compound	space group	case	theory	remark	result
wurtzite GaN	P63mc	Li on Ga's site next to Si on Ga's site, charge 0, spin 1/2, about Cs symmetry, nucleus: Ga with 4 N at 1.95 Å, 4.37 Å from the atom with the most spin, mean of 2 alike	PBEsol on HSE06 geometries	-	quadrupole coupling eQVzz/h of ⁶⁹Ga 2.37 MHz; net spin on the atom (in its Voronoi cell) 0.001 electrons
beta-Ga2O3	-	titanium dopant on a gallium site neighboring a zinc dopant on a gallium site, charge +1, spin 1/2, on the Ga site with 4 O at a mean 1.84 Å and the Ga site with 6 O at a mean 2.00 Å, about C1 symmetry, nucleus: Ga with 6 O at 1.93 to 2.07 Å, 2.04 Å from the atom with the most spin	HSE06	the sign means little, as η is near 1	quadrupole coupling eQVzz/h of ⁶⁹Ga 11.1 MHz; field-gradient asymmetry η 0.93